Computed values

Calculations on Ti<sub>5</sub>Cu<sub>4</sub>Al (space group P4/mmm, no. 123) with r²SCAN-L (remark: doubtful: it includes the strain energy of another functional's geometry) yield a ΔE<sub>f</sub> of -0.11 eV per atom.
Calculations on HfAl<sub>2</sub>F<sub>8</sub> (space group C2/m, no. 12) with PET-MAD-S 1.6 (machine-learned potential) yield a ΔE<sub>f</sub> of -3.56 eV per atom.
Calculations on Ta<sub>3</sub>SnGe<sub>5</sub> (space group C2, no. 5) with SOGGA11 (remark: doubtful: it includes the strain energy of another functional's geometry) yield a ΔE<sub>f</sub> of -0.24 eV per atom.
Calculations on PbHgSeTe (space group Pmm2, no. 25) with PET-OMat-S (machine-learned potential) yield a ΔE<sub>f</sub> of -0.22 eV per atom.